Computed values

## m-ZrO2 (001) slab in vacuum (P21/c, 6 cation layers), 1 La (on Zr) + 1 H (interstitial) per 54 Å² 2×1 cell, clean faces, dopants at the film centre
r2SCAN+rVV10 results
remark: not checked against measurements
mean change on doping in the bond vectors of cation layer 1 (counted from the surface, mean of both faces): 0.08 Å
mean change on doping in the bond vectors of cation layer 2 (counted from the surface, mean of both faces): 0.16 Å
mean change on doping in the bond vectors of cation layer 3 (counted from the surface, mean of both faces): 0.20 Å

## a free-standing (-111) film of 6 cation layers cut from monoclinic (P21/c) Hf0.5Zr0.5O2, Hf and Zr in alternate planes, bare, doped with 1 Sr for Hf and 1 O vacancy per 44 Å² cell, dopants in the second cation layer
r2SCAN+rVV10 results
remark: not checked against measurements; includes a move of the O vacancy to the surface
mean change on doping in the bond vectors of cation layer 1 (counted from the face near the dopants): 0.81 Å
mean change on doping in the bond vectors of cation layer 2 (counted from the face near the dopants): 0.44 Å
mean change on doping in the bond vectors of cation layer 3 (counted from the face near the dopants): 0.09 Å
mean change on doping in the bond vectors of cation layer 4 (counted from the face near the dopants): 0.03 Å
mean change on doping in the bond vectors of cation layer 5 (counted from the face near the dopants): 0.01 Å
mean change on doping in the bond vectors of cation layer 6 (counted from the face near the dopants): 0.01 Å

## m-Hf0.5Zr0.5O2 (111) slab in vacuum (P21/c, 6 cation layers), Hf and Zr in alternate planes, bare, doped with 1 Si for Hf per 49 Å² cell, dopants in the middle layers
r2SCAN+rVV10 results
remark: not checked against measurements
mean change on doping in the bond vectors of cation layer 1 (counted from the surface, mean of both faces): 0.04 Å
mean change on doping in the bond vectors of cation layer 2 (counted from the surface, mean of both faces): 0.11 Å
mean change on doping in the bond vectors of cation layer 3 (counted from the surface, mean of both faces): 0.29 Å

## a free-standing (100) film of 6 cation layers cut from polar orthorhombic (Pca21) ZrO2, polar axis c, 1×2 cell, bare, doped with 2 Y for Zr and 1 O vacancy per 51 Å² cell, dopants in the middle layers
r2SCAN+rVV10 results
remark: not checked against measurements; the doped film is only metastable
mean change on doping in the bond vectors of cation layer 1 (counted from the surface, mean of both faces): 0.18 Å
mean change on doping in the bond vectors of cation layer 2 (counted from the surface, mean of both faces): 0.22 Å
mean change on doping in the bond vectors of cation layer 3 (counted from the surface, mean of both faces): 0.24 Å

## (10-10) slab in vacuum with 6 cation layers cleaved from bulk wurtzite ZnO (space group P6_3mc), 2 × 1 lateral supercell, no passivation, Ga_Zn ×1 and N_O ×1 per 34 Å² cell, dopants in the outermost cation plane
r2SCAN+rVV10 results
remark: not checked against measurements
mean change on doping in the bond vectors of cation layer 1 (counted from the face near the dopants): 0.09 Å
mean change on doping in the bond vectors of cation layer 2 (counted from the face near the dopants): 0.04 Å
mean change on doping in the bond vectors of cation layer 3 (counted from the face near the dopants): 0.01 Å
mean change on doping in the bond vectors of cation layer 4 (counted from the face near the dopants): 0.00 Å
mean change on doping in the bond vectors of cation layer 5 (counted from the face near the dopants): 0.00 Å
mean change on doping in the bond vectors of cation layer 6 (counted from the face near the dopants): 0.00 Å

## t-Hf0.5Zr0.5O2 (101) slab in vacuum (P42/nmc, 6 cation layers), indexed on a 3.6 × 3.6 × 5.2 Å cell, Hf and Zr in alternate planes, with 2 H2O taken up on each face, doped with 2 Y for Hf and 1 O vacancy per 45 Å² cell, dopants in the outermost cation layer at the face with the higher vacuum level before doping
r2SCAN+rVV10 results
remark: not checked against measurements; sensitive to the arrangement of H
mean change on doping in the bond vectors of cation layer 1 (counted from the face with the higher vacuum level before doping): 0.56 Å
mean change on doping in the bond vectors of cation layer 2 (counted from the face with the higher vacuum level before doping): 0.25 Å
mean change on doping in the bond vectors of cation layer 3 (counted from the face with the higher vacuum level before doping): 0.09 Å
mean change on doping in the bond vectors of cation layer 4 (counted from the face with the higher vacuum level before doping): 0.03 Å
mean change on doping in the bond vectors of cation layer 5 (counted from the face with the higher vacuum level before doping): 0.01 Å
mean change on doping in the bond vectors of cation layer 6 (counted from the face with the higher vacuum level before doping): 0.00 Å

## m-Hf0.5Zr0.5O2 (-111) slab in vacuum (P21/c, 6 cation layers), Hf and Zr in alternate planes, with 2 H2O taken up on each face, doped with 1 Ge for Hf per 44 Å² cell, dopants in the second cation layer at the face with the higher vacuum level before doping
r2SCAN+rVV10 results
remark: not checked against measurements; sensitive to the arrangement of H
mean change on doping in the bond vectors of cation layer 1 (counted from the face with the higher vacuum level before doping): 0.11 Å
mean change on doping in the bond vectors of cation layer 2 (counted from the face with the higher vacuum level before doping): 0.22 Å
mean change on doping in the bond vectors of cation layer 3 (counted from the face with the higher vacuum level before doping): 0.08 Å
mean change on doping in the bond vectors of cation layer 4 (counted from the face with the higher vacuum level before doping): 0.02 Å
mean change on doping in the bond vectors of cation layer 5 (counted from the face with the higher vacuum level before doping): 0.01 Å
mean change on doping in the bond vectors of cation layer 6 (counted from the face with the higher vacuum level before doping): 0.01 Å

## unsupported (100) nanosheet comprising 6 cationic layers of orthorhombic Pca21-ZrO2, polarization along c, 1×2 in-plane cell, no adsorbates, 1 Ce-for-Zr substitutions per 51 Å² cell, dopants one cation layer below the surface
r2SCAN+rVV10 results
remark: not checked against measurements
mean change on doping in the bond vectors of cation layer 1 (counted from the face near the dopants): 0.08 Å
mean change on doping in the bond vectors of cation layer 2 (counted from the face near the dopants): 0.10 Å
mean change on doping in the bond vectors of cation layer 3 (counted from the face near the dopants): 0.05 Å
mean change on doping in the bond vectors of cation layer 4 (counted from the face near the dopants): 0.02 Å
mean change on doping in the bond vectors of cation layer 5 (counted from the face near the dopants): 0.01 Å
mean change on doping in the bond vectors of cation layer 6 (counted from the face near the dopants): 0.01 Å

## unsupported (001) nanosheet comprising 6 cationic layers of orthorhombic Pca21-Hf0.5Zr0.5O2, P along c, Hf/Zr alternating planes, 1×2, +P face capped with 2 OH⁻ and −P face with 2 H⁺, 2×Sc_Hf and 1×V_O per 53 Å² cell, dopants in the topmost cation layer at the H⁺-capped −P face
r2SCAN+rVV10 results
remark: not checked against measurements
mean change on doping in the bond vectors of cation layer 1 (counted from the polarization's positive face): 0.01 Å
mean change on doping in the bond vectors of cation layer 2 (counted from the polarization's positive face): 0.01 Å
mean change on doping in the bond vectors of cation layer 3 (counted from the polarization's positive face): 0.02 Å
mean change on doping in the bond vectors of cation layer 4 (counted from the polarization's positive face): 0.06 Å
mean change on doping in the bond vectors of cation layer 5 (counted from the polarization's positive face): 0.19 Å
mean change on doping in the bond vectors of cation layer 6 (counted from the polarization's positive face): 0.40 Å

## unsupported (111) nanosheet comprising 6 cationic layers of orthorhombic Pca21-ZrO2, polar c direction, each 92 Å² 1×2 cell carrying 2 OH⁻ on its positive polar surface and as many H⁺ on its negative one, with 1 Si in place of Zr in the outermost cation plane on the negative side
r2SCAN+rVV10 results
remark: not checked against measurements
mean change on doping in the bond vectors of cation layer 1 (counted from the polarization's positive face): 0.00 Å
mean change on doping in the bond vectors of cation layer 2 (counted from the polarization's positive face): 0.00 Å
mean change on doping in the bond vectors of cation layer 3 (counted from the polarization's positive face): 0.01 Å
mean change on doping in the bond vectors of cation layer 4 (counted from the polarization's positive face): 0.03 Å
mean change on doping in the bond vectors of cation layer 5 (counted from the polarization's positive face): 0.10 Å
mean change on doping in the bond vectors of cation layer 6 (counted from the polarization's positive face): 0.30 Å

## t-HfO2 (101) slab in vacuum (P42/nmc, 6 cation layers), 3.6 × 3.6 × 5.2 Å indexing cell, p(1×2), bare, 2 La_Hf with 1 V_O per 89 Å² cell, dopants away from both surfaces in the middle layers
r2SCAN+rVV10 results
remark: not checked against measurements; the doped film is only metastable
mean change on doping in the bond vectors of cation layer 1 (counted from the surface, mean of both faces): 0.14 Å
mean change on doping in the bond vectors of cation layer 2 (counted from the surface, mean of both faces): 0.17 Å
mean change on doping in the bond vectors of cation layer 3 (counted from the surface, mean of both faces): 0.36 Å

## substrate-free Hf0.5Zr0.5O2 film 6 cation layers thick, cut parallel to the (001) plane of the antipolar Pbca crystal, indexed on a 10.0 × 5.2 × 5.1 Å cell, Hf and Zr in alternate planes, bare, doped with 1 La for Hf and 1 interstitial H per 53 Å² cell, dopants in the outermost cation layer
r2SCAN+rVV10 results
remark: not checked against measurements; includes a lasting rearrangement of the host
mean change on doping in the bond vectors of cation layer 1 (counted from the face near the dopants): 0.54 Å
mean change on doping in the bond vectors of cation layer 2 (counted from the face near the dopants): 0.22 Å
mean change on doping in the bond vectors of cation layer 3 (counted from the face near the dopants): 0.05 Å
mean change on doping in the bond vectors of cation layer 4 (counted from the face near the dopants): 0.01 Å
mean change on doping in the bond vectors of cation layer 5 (counted from the face near the dopants): 0.01 Å
mean change on doping in the bond vectors of cation layer 6 (counted from the face near the dopants): 0.00 Å

## unsupported (100) nanosheet comprising 6 cationic layers of orthorhombic Pca21-Hf0.5Zr0.5O2, polar axis c, Hf and Zr in alternate planes, 1×2 cell, bare, doped with 1 N for O and 1 F for O per 51 Å² cell, dopants in the second cation layer at the face with the lower vacuum level before doping
r2SCAN+rVV10 results
remark: not checked against measurements; the doped film is only metastable
mean change on doping in the bond vectors of cation layer 1 (counted from the face with the higher vacuum level before doping): 0.01 Å
mean change on doping in the bond vectors of cation layer 2 (counted from the face with the higher vacuum level before doping): 0.01 Å
mean change on doping in the bond vectors of cation layer 3 (counted from the face with the higher vacuum level before doping): 0.03 Å
mean change on doping in the bond vectors of cation layer 4 (counted from the face with the higher vacuum level before doping): 0.06 Å
mean change on doping in the bond vectors of cation layer 5 (counted from the face with the higher vacuum level before doping): 0.10 Å
mean change on doping in the bond vectors of cation layer 6 (counted from the face with the higher vacuum level before doping): 0.09 Å

## m-ZrO2 (001) slab in vacuum (P21/c, 6 cation layers), 2x1 cell, bare film, Zn-doped at 1 Zr sites with 1 O vacancy, cell area 54 Å², dopants in the 2nd cation layer
r2SCAN+rVV10 results
remark: not checked against measurements
mean change on doping in the bond vectors of cation layer 1 (counted from the face near the dopants): 0.53 Å
mean change on doping in the bond vectors of cation layer 2 (counted from the face near the dopants): 0.63 Å
mean change on doping in the bond vectors of cation layer 3 (counted from the face near the dopants): 0.11 Å
mean change on doping in the bond vectors of cation layer 4 (counted from the face near the dopants): 0.04 Å
mean change on doping in the bond vectors of cation layer 5 (counted from the face near the dopants): 0.02 Å
mean change on doping in the bond vectors of cation layer 6 (counted from the face near the dopants): 0.01 Å

## unsupported (001) nanosheet comprising 6 cationic layers of orthorhombic Pca21-HfO2, P along c, 1×2 supercell, 2 × (OH⁻ on the P+ face, H⁺ on the P− face), 1 Y_Hf and 1 H_i per 52 Å² cell, dopants in the surface cation layer of the P− face
r2SCAN+rVV10 results
remark: not checked against measurements
mean change on doping in the bond vectors of cation layer 1 (counted from the polarization's positive face): 0.00 Å
mean change on doping in the bond vectors of cation layer 2 (counted from the polarization's positive face): 0.00 Å
mean change on doping in the bond vectors of cation layer 3 (counted from the polarization's positive face): 0.02 Å
mean change on doping in the bond vectors of cation layer 4 (counted from the polarization's positive face): 0.04 Å
mean change on doping in the bond vectors of cation layer 5 (counted from the polarization's positive face): 0.16 Å
mean change on doping in the bond vectors of cation layer 6 (counted from the polarization's positive face): 0.25 Å